DFT results

Mn segregated at the Σ9 (221)[1-10] symmetric tilt grain boundary in fcc Rh, substituting for Rh 2.4 Å from the boundary plane, one solute atom per 0.87 nm² by DFT (r2SCAN) (remark: this method missed its lab check) -> solute segregation energy, referenced to a substitutional site in bulk Rh (negative values favour segregation) 0.02 eV